Simulation summary

When the reaction Ni(Me-amd)2(g) + 3 SiH2Cl2(g) → NiSi(s) + 2 CH3NC(CH3)NCH2(g) + 2 SiHCl3(g) + 3 H2(g) (Me-amd: N,N'-dimethylacetamidinate) is calculated with rev-vdW-DF2 (remark: this method missed its lab check, putting depositions too far uphill), the electronic reaction energy ΔE_r is 0.56 eV, the free energy change of the reaction at 200 °C, 1 bar of each gas is -1.56 eV, the free energy change of the reaction at 300 °C, 1 bar of each gas is -1.92 eV and the free energy change of the reaction at 400 °C, 1 bar of each gas is -2.29 eV.
We ran DFT-HSE06 on Sn on Ga's site next to interstitial O in InGaZnO4 (P2/m) (Ga and Zn ordered in rows, charge 0, spin 1/2, about C1 symmetry, nucleus: Sn with 6 O at 2.00 to 2.21 Å, part of the defect, 3.9 Å from the atom with the most spin) (remark: this charge is never the stable one; the isotropic part lacks core polarization) and found that its smallest-magnitude principal value of the ¹¹⁹Sn hyperfine tensor is 117 MHz, its ¹¹⁹Sn hyperfine A-tensor eigenvalue with the second-largest absolute value is 129 MHz and its largest-magnitude principal value of the ¹¹⁹Sn hyperfine tensor is 131 MHz.
When Sb_2/α-cristobalite SiO2(101) with 4.9 single Si–OH groups per nm² (lowest flat-lying form) is calculated with r2SCAN+rVV10, the smallest Sb-Sb separation within the cluster is 2.49 Å, the shortest interatomic distance to H in the surface is 3.02 Å, the net Bader charge of the cluster is 0.09 e, the Σm_Hirshfeld over the cluster atoms (spin only) is 0.0 Bohr magnetons and the cluster adhesion energy referenced to the unrelaxed gas-phase cluster in its supported shape (positive means bound) is 0.39 eV.
When the aqueous cleavage of the Si-O bond of Si(OSi(OH)3)(OH)2-OSi(OH)3 (a cluster model of SiO2) by water (3 further explicit waters, in pure water, associative path) is calculated with ωB97M-V/SMD//B3LYP-D4 (remark: this method missed its lab check; in ωB97M-V/SMD it lies below a neighboring minimum, so is no barrier from that side), the Gibbs free energy of the first transition state (Si-O bond formation and 2 H transfers) relative to the separated reactants at 25 °C is 71.1 kJ/mol and the free energy of the hydrogen-transfer transition state TS2 with respect to the isolated reactants at 25 °C is 70.2 kJ/mol.
We ran r2SCAN + Boltzmann transport with a constant mean free path on Ti3AuH3 (Pm-3n) (r2SCAN structure) (remark: not checked against measurements) and found that its [ρ(B) − ρ(0)]/ρ(0) (orbital, B ⊥ J, mean of three axes, Bλ = 100 T nm) is 1.5 %, its [ρ(B) − ρ(0)]/ρ(0) (orbital, B ⊥ J, mean of three axes, Bλ = 1000 T nm) is 39 %, its longitudinal Lorentz-force magnetoresistance Δρ/ρ_0 (three-axis mean, B × mean free path = 100 T nm) is 0.29 % and its longitudinal Lorentz-force magnetoresistance Δρ/ρ_0 (three-axis mean, B × mean free path = 1000 T nm) is 3.1 %.
We ran DFT-HSE06 on a lithium atom occupying a gallium lattice site in zinc-blende GaP (in its lowest form at each charge) (remark: not checked against measurements) and found that its (-1/-2) defect level above the top of the valence band is 0.43 eV, its pressure coefficient of ε(-1/-2) − E_V is -8 meV/GPa and its shift per unit pressure of the (-1/-2) trap depth measured from the conduction band edge, E_C − E_T is -12 meV/GPa.
When the reaction Cu(CH3N(CH3)CH2C(CH3)O)(dmap)* → Cu(dmap)* + CH3N(CH3)CH2C(CH3)O* on Cu(111) (dmap: 1-dimethylamino-2-propoxide) is calculated with rev-vdW-DF2 (remark: this method missed its lab check; no saddle was found on the path), the E_a along the proposed path (from the adsorbed reactant) is 0.14 eV.
We ran DFT-r2SCAN on the (50-52) twin boundary in WC-type WC (remark: not checked against measurements) and found that its grain boundary energy (γ_gb) is 3.599 J m-2 and its interfacial excess volume per unit area is 0.16 Å.
We ran HISS on nitrogen incorporated in place of oxygen in an amorphous oxide of In, Ga and Zn in the atomic ratio 3:2:1 (at an O site originally bonded to Ga at 1.91 Å, In at 2.17 Å, In at 2.21 Å, Zn at 2.24 Å, Fermi level at the conduction band minimum, against ½N2 and ½O2) (remark: a learned potential made the glass; not checked against measurements, and a related check on crystals missed; one site in one model) and found that its E_form, charge state +1 is 6.41 eV and its E_form, charge state -1 is 3.42 eV.
We ran rev-vdW-DF2 on CCCC/C54-TiSi2(111) (Si-terminated) (remark: this method missed its lab check; the surface itself rearranges) and found that its reaction energy of formation from gaseous CH4 and gaseous H2 is 6.93 eV.
When the gas-phase dissociative electron attachment e⁻ + TaEtCl2 → TaEtCl⁻ + Cl is calculated with B2GP-PLYP-D3(BJ)//ωB97X-D3(BJ) (remark: not checked against measurements; a ground state's spin is unsure), the thermochemical threshold E_th(0 K) is 4.02 eV.
We ran r2SCAN molecular dynamics on a recoiling C atom in SiC (F-43m) (bonded to 4 Si, 184-atom cell at 0 K, kicked about 3° off [111], 68° from pointing at a bonded neighbour, on a line that passes 1.6 Å from the Si atom 3.2 Å ahead) and found that its maximum PKA displacement at a recoil energy of 11.9 eV is 1.63 Å, its maximum PKA displacement at a recoil energy of 14.3 eV is 1.85 Å, its maximum PKA displacement at a recoil energy of 17.2 eV is 2.97 Å, its maximum PKA displacement at a recoil energy of 18.8 eV is 3.25 Å, its maximum PKA displacement at a recoil energy of 20.6 eV is 4.13 Å and its maximum PKA displacement at a recoil energy of 22.6 eV is 5.99 Å.